DFT results

MACE-MPA-0 (machine-learned potential) gives orthorhombic HfTaNiSi3 (space group Amm2) a shear modulus (Hill average) of 69.41 GPa, a Young's modulus (Hill average) of 179.6 GPa, a Poisson's ratio (Hill average) of 0.293, a longitudinal speed of sound in a polycrystal of 5.083 km/s, a transverse speed of sound in a polycrystal of 2.748 km/s and an elastic Debye temperature of 369.2 K.